SrPt₂Si (R3̄m), (0001)-oriented surface | r²SCAN | work function Φ: 1.9 eV
Hg₉Al₂Ge₄F₂₄ (P3̄), (101̄1)-oriented surface | r2SCAN+rVV10 | work function Φ: 5.5 eV
Ru₅Si₃ (P4/mmm), (110)-oriented surface | r²SCAN | work function Φ: 5.0 eV
Sc4SiTe3 (P2/c), (011) surface | r²SCAN | work function Φ: 3.4 eV
Ni₂InP (Pmmn), (001)-oriented surface, non-spin-polarized | PBEsol | work function Φ: 3.8 eV
Ni3Ge (Pmmn), (001) surface, no spin | r²SCAN | work function Φ: 4.9 eV
Nd2BiO2 (I4/mmm), (103) surface | PBEsol | work function Φ: 3.4 eV
Fe₄N (I4/mmm), (105)-oriented surface | r²SCAN | work function Φ: 4.0 eV